First-principles data

| Crystal | Case | Method | Remark | Result |
|---|---|---|---|---|
| an O vacancy with added N near the interface of amorphous HfO2 on amorphous SiO2 (model 2) | 1.0 Å into the amorphous HfO2 from interface 1 | HISS | one site in one model; a lower structure may be missing; includes a wider rearrangement of the stack; an unsure charge correction; not checked against measurements | binding energy (positive if bound) relative to a free N atom (Fermi level at the VBM of amorphous HfO2) 8.55 eV |
| nitrogen-decorated oxygen vacancy close to the a-Al2O3/bixbyite-In2O3(001) interface | site in bixbyite In2O3, depth 4.7 Å, origin at interface 1 | hybrid DFT (HSE06) | one site in one model; the defect moves or rebonds away from this site; includes a wider rearrangement of the stack; not checked against measurements | binding energy (positive if bound) relative to a free N atom (Fermi level at the VBM of bixbyite In2O3) 4.74 eV; binding energy (positive if bound) relative to a free N atom (Fermi level at mid-gap of bixbyite In2O3) 2.14 eV |
| an O vacancy with added N near the interface of amorphous HfO2 on amorphous InGaZn4O7 | 0.2 Å into the amorphous HfO2 from interface 1 | HISS | one site in one model; includes a wider rearrangement of the stack; not checked against measurements | binding energy (positive if bound) relative to a free N atom (charge +1 before and after) 5.02 eV |
| regular Si-Si bond near the SiO2/Si(001) interface with an N atom added | 0.2 angstroms inside the SiO2 (amorphous) from interface 2 | hybrid DFT (HSE06) | one site in one model; not checked against measurements | binding energy (positive if bound) relative to a free N atom (charge 0 before and after) 5.02 eV |
| an O vacancy with added N near the interface of amorphous Al2O3 on amorphous InGa3Zn2O8 | 0.7 Å into the amorphous Al2O3 from interface 1 | HISS | one site in one model; a lower state of another sort isn't counted; a lower structure may be missing; the passivant doesn't stay bonded at the defect; includes a wider rearrangement of the stack; an unsure charge correction; not checked against measurements | binding energy (positive if bound) relative to a free N atom (Fermi level at the VBM of amorphous InGa3Zn2O8) 7.30 eV |
| an O vacancy with added N near the interface of amorphous SiO2 on amorphous InGaZnO4 | 3.1 Å into the amorphous InGaZnO4 from interface 2 | DFT (r2SCAN) | one site in one model; a lower structure may be missing; the passivant doesn't stay bonded at the defect; includes a wider rearrangement of the stack; an unsure charge correction; its depth differs with its charge; not checked against measurements | binding energy (positive if bound) relative to a free N atom (Fermi level at the VBM of amorphous InGaZnO4) 5.71 eV; binding energy (positive if bound) relative to a free N atom (Fermi level at mid-gap of amorphous InGaZnO4) 3.44 eV |
| oxygen-vacancy–nitrogen complex near the interface of amorphous-SiO2-capped monolayer MoS2 | 1.8 angstroms inside the SiO2 (amorphous) from interface 1 | r²SCAN+rVV10 | one site in one model; includes a wider rearrangement of the stack; not checked against measurements | binding energy (positive if bound) relative to a free N atom (Fermi level at the VBM of monolayer MoS2) 5.02 eV |
| a Se vacancy with added N near the interface of amorphous Al2O3 on monolayer WSe2 | 1.6 Å into the monolayer WSe2 from interface 1 | HISS | one site in one model; includes a wider rearrangement of the stack; not checked against measurements | binding energy (positive if bound) relative to a free N atom (charge 0 before and after) 6.14 eV; binding energy (positive if bound) relative to a free N atom (charge -1 before and after) 6.88 eV; binding energy (positive if bound) relative to a free N atom (Fermi level at the VBM of monolayer WSe2) 6.14 eV; binding energy (positive if bound) relative to a free N atom (Fermi level at mid-gap of monolayer WSe2) 6.63 eV; binding energy (positive if bound) relative to a free N atom (Fermi level at the CBM of monolayer WSe2) 6.88 eV |